GdRu6As4 (space group P-6m2) by r²SCAN => formation enthalpy -0.49 eV per atom
Mn2O3 (space group C2/c) by r2SCAN+U => formation enthalpy -1.96 eV per atom; vs expt.: Mn2O3 (cubic, Ia-3): formation enthalpy = -959 kJ/mol